Computed values

TaPd2 (space group Immm), Na substituting for Ta, 1 in 9 by BEEF-vdW -> electronic DOS in a window of about ±0.4 eV centered on the Fermi energy 0.628 states/eV per atom
orthorhombic MoW2O8 (space group Amm2), substitutional N on the O site (site 2 of 6), dopant: N, 6.25% by r2SCAN meta-GGA -> electronic DOS in a window of about ±0.4 eV centered on the Fermi energy 0.189 states/eV per atom
L12 PtNi3 (space group Pm-3m), Ir substituting for Pt, 1 in 8 by r²SCAN+rVV10 (remark: doubtful: the cells may be in different spin or electronic states, so their differences needn't come from the stated change) -> electronic DOS in a window of about ±0.4 eV centered on the Fermi energy 1.101 states/eV per atom, near-E_F spin polarization -66.46 %, total spin moment per cell 23.59 μB, maximum site-projected spin moment 0.895 μB
Ti2GaN MAX phase, substitutional Ag on the Ti site, substituted fraction x = 1/16 by HSE06 hybrid DFT -> electronic DOS in a window of about ±0.4 eV centered on the Fermi energy 0.283 states/eV per atom
monoclinic Y6In5Ga (space group C2/m), neutral antisite Y on the In sublattice (site 2 of 3), simulation box of 36 atoms by DFT (PBEsol) -> electronic DOS in a window of about ±0.4 eV centered on the Fermi energy 0.715 states/eV per atom
SrCaGaSi (space group Amm2), neutral Sr vacancy, 28-atom cell by HISS -> electronic DOS in a window of about ±0.4 eV centered on the Fermi energy 0.298 states/eV per atom
hexagonal Zr5AlC2 (space group P-6m2), substitutional Sn on the Al site, substituted fraction x = 1/4 by DFT (PBEsol) -> electronic DOS in a window of about ±0.4 eV centered on the Fermi energy 0.560 states/eV per atom
tetragonal CdSn7O8 (space group P4mm), substitutional Au on the Sn site (site 1 of 7), substituted fraction x = 1/14 by r²SCAN+D3(BJ) (remark: doubtful: the cells may differ in a second way, such as a distortion that only some of them made, so their differences needn't come from the stated change) -> electronic DOS in a window of about ±0.4 eV centered on the Fermi energy 0.085 states/eV per atom
orthorhombic IrPd (space group Fddd) by r²SCAN+SOC -> electronic DOS in a window of about ±0.4 eV centered on the Fermi energy 1.063 states/eV per atom
Ti3C2Si (space group P63/mmc) by r2SCAN meta-GGA -> electronic DOS in a window of about ±0.4 eV centered on the Fermi energy 0.296 states/eV per atom
hexagonal yttrium disilicide by HSE12 -> electronic DOS in a window of about ±0.4 eV centered on the Fermi energy 0.411 states/eV per atom
trigonal ordered Hf0.75Ti0.25SeTe (space group P3m1), substitutional Sc on the Hf site (next to 3 Se and 3 Te), substituted fraction x = 1/9 by HSE06+D3(BJ) -> electronic DOS in a window of about ±0.4 eV centered on the Fermi energy 0.141 states/eV per atom